When W replacing Hf (W_Hf) in ferroelectric orthorhombic hafnia (charge -1, spin 3/2, about C1 symmetry, nucleus: Hf with 7 O at 2.05 to 2.27 Å, 3.4 Å from the atom with the most spin) is calculated with r2SCAN on HSE06 geometries (remark: the electron may be partly the host's own), the Voronoi spin population of the atom is 0.013 electrons. When Hg replacing Si (Hg_Si) in 4H-silicon carbide (4H polytype, charge -1, spin 1/2, on the hexagonal site of Si, about C1 symmetry, nucleus: Si with 4 C at 1.85 to 1.90 Å, 5.01 Å from the atom with the most spin) is calculated with PBEsol on HSE06 geometries, the Voronoi spin population of the atom is 0.017 electrons.